Simulation summary

Formula, System, Theory, Remark, "Rh 3d5/2 BE (vs. EF, one-point calibration to experiment) [eV]", Rh 3d5/2 chemical shift referenced to the substrate's own Rh 3d5/2 line [eV]
clean Rh(111), "surface Rh atom (bonded to 9 Rh, and to Cl of the adsorbate; level with the adsorbate-free surface's top heavy atom; one of 5 alike) beside reacted SiMeCl3 (split into CH3Cl2Si (on Rh) and Cl (on Rh)), adsorption density 1.01 nm⁻²", RPBE ΔSCF on r²SCAN+rVV10 geometries, "its lab check passed, but had no case like this; other products may be lower", 306.85, -0.37